{"compound": "PbRb₂S₄Sn₂", "space_group": "C2/m", "method": "r²SCAN+rVV10 shifted to the HSE06 gap", "direct absorption onset at α = 10 μm⁻¹ [eV]": 2.17}
{"compound": "BiEu₂Na₃Sb₂Sr", "space_group": "Amm2", "method": "r²SCAN+rVV10 shifted to the HSE06 gap", "direct absorption onset at α = 10 μm⁻¹ [eV]": 2.02}
{"compound": "F₆InNi", "space_group": "P1̄", "method": "r²SCAN+U shifted to the HSE06 gap", "direct absorption onset at α = 10 μm⁻¹ [eV]": 4.28}
{"compound": "Bi₃O₂Se₃", "space_group": "I4/mmm", "method": "r²SCAN shifted to the HSE06 gap with spin–orbit coupling", "direct absorption onset at α = 10 μm⁻¹ [eV]": 1.35}
{"compound": "Ba₂CsH₁₁Ni₂", "space_group": "I4/mmm", "method": "r²SCAN shifted to the HSE06 gap", "direct absorption onset at α = 10 μm⁻¹ [eV]": 1.44, "optical absorption coefficient for vertical transitions at a wavelength of 589 nm [per μm]": 26}
{"compound": "As₃Ba₂Ta", "space_group": "Cmce", "method": "r²SCAN+rVV10 shifted to the HSE06 gap", "direct absorption onset at α = 10 μm⁻¹ [eV]": 1.44}
{"compound": "Cr₃Mn₁₃O₃₂", "space_group": "C2/m", "method": "r²SCAN+U shifted to the HSE06 gap", "direct absorption onset at α = 10 μm⁻¹ [eV]": 2.85}
{"compound": "C₁₈H₁₀S₂", "space_group": "P2₁/c", "method": "r²SCAN+rVV10 shifted to the HSE06 gap", "direct absorption onset at α = 10 μm⁻¹ [eV]": 2.66}